Computed values

With PET-OMAD-S (machine-learned potential), we obtain for ordered Ta0.25Nb0.75N (P-6m2) an arithmetic mean of the Voigt and Reuss shear moduli of 192.8 GPa, an aggregate Young's modulus Y (VRH) of 476.7 GPa, an elastic tensor component C11 of 527.6 GPa, an elastic tensor component C12 of 176.4 GPa, an elastic tensor component C13 of 156.1 GPa and an elastic tensor component C33 of 696.5 GPa.
Calculations on CuZn5O6 (P3m1) with WC (remark: doubtful) yield a DOS within ~0.4 eV of EF of 0.250 states/eV per atom.
Calculations on TiNbAl6 (C2/m) with PET-OMat-S (machine-learned potential) yield a mean atomic volume of 15.9 A^3/atom.
With DFT (LDA), we obtain for YMg3Si2 (P6/mmm) a DOS within ~0.2 eV of EF of 0.461 states/eV per atom.
With SCAN, we obtain for CaHI (P63/mmc) a formation energy from the elements of -1.27 eV/atom.
With AM05, we obtain for AuCu5Sn6 (P-3m1) a DOS within ~0.4 eV of EF of 0.319 states/eV per atom.
With DFT-PBE, we obtain for NbSi2CGe2 (Imm2) a DOS within ~0.2 eV of EF of 0.387 states/eV per atom.
Calculations on corundum-type indium(III) oxide (R-3c) with r²SCAN+D3(BJ) (remark: doubtful: it includes the strain energy of another functional's geometry) yield an energy difference ΔE with respect to the Pbcn phase of -14.54 meV/atom.
Calculations on 2H-gallium arsenide (-0.8% uniaxial deformation along [1-100]) with GFN1-xTB (tight binding) yield a lowest optical-branch frequency at the BZ center (negative for an imaginary mode) of 46.71 cm-1.
Calculations on STO (SrTiO3) (Amm2) with MACE-MPA-0 (machine-learned potential) yield a formation energy from the elements of -3.30 eV/atom. Measurements on SrTiO3 (Pm-3m) find a formation enthalpy of -1672.4 kJ/mol (298 K).
Calculations on zinc-blende cadmium telluride (F-43m) (+2.4% uniaxial deformation along [110]) with revPBE yield a harmonic mean of the directional hole effective masses of 0.188 m0. As measured, unstrained CdTe (F-43m) has a hole mass of 0.72 m_e.
Calculations on gadolinium chloride (GdCl3) (P6_3/m) (-1% uniaxial deformation along [0001]) with DFT-PBEsol (remark: doubtful) yield a harmonic mean of the directional hole effective masses of 1.002 m0.
Calculations on ZrAl5C6 (C2/m) with PW91 yield a DOS within ~0.4 eV of EF of 0.526 states/eV per atom.
With DFT-PBEsol, we obtain for thorium diantimonide (ThSb2) (P4/nmm) (ε_biax = +1.5% in the (110) plane, all other strains zero) a DOS within ~0.2 eV of EF of 0.400 states/eV per atom, an E(ε) − E(0) of 7.459 meV/atom and a mean in-plane stress (negative in compression) of 2.694 GPa.
Calculations on Nb6PtPd (P4/mmm) (+0.5% (110) biaxial strain) with DFT-PBE yield a mean atomic volume of 17.4 A^3/atom.
With PBE0@PBE, we obtain for ordered Ge1.5Si1.5N4 (R3) (+0.75% uniaxial deformation along [0001]) a calculated bandgap of 4.97 eV.
Calculations on GeBiSbTe4 (R3m) with hybrid DFT (HSE06) (remark: doubtful: the step to a band edge, which was taken from another method's bands, may not hold here) yield a calculated bandgap of 0.46 eV. When GeBiSbTe4 (trigonal, R-3m) is measured, the band gap is 0.2 eV.
With DFT (r2SCAN), we obtain for GeSn3O4 (P4mm) a harmonic mean of the directional hole effective masses of 1.326 m0.
With DFT-PBE, we obtain for LaF3 (Pnma) (+0.5% uniaxial strain along [100]) a longest La–neighbour distance in the first coordination sphere of 2.549 Å and an average lateral strain of -0.212 %.
With DFT (LDA), we obtain for TiIr3O8 (P2/m) (+2% uniaxial strain along [001]) a mean atomic volume of 10.4 A^3/atom.
Calculations on Li2PbWO6 (P4/m) with DFT-PBEsol yield a unit-cell edge length a of 5.502 Å, a c-axis length of 3.963 Å, a ρ_calc of 6.933 g/cm^3 and a mean NN distance of 2.020 Å.
Calculations on Ge2Bi2S2Te3 (Cm) with DFT (LDA) yield a harmonic mean of the directional hole effective masses of 0.528 m0.
With DFT-PBEsol, we obtain for Pt2NiAg2Cu7 (Pmmm) (-2.4% (001) biaxial strain) a unit-cell edge length a of 3.527 Å, a unit-cell edge length b of 3.703 Å, a c-axis length of 11.57 Å, a ρ_calc of 12.19 g/cm^3, a mean NN distance of 2.552 Å and a shortest Cu–neighbor distance in the first coordination shell of 2.543 Å.
Calculations on TaNbO5 (Pmm2) (+1.12% shear strain between [100] and [001]) with CHGNet 0.3.0+D3(BJ) (machine-learned potential) yield an E(ε) − E(0) of 0.197 meV/atom and a τ of 0.392 GPa.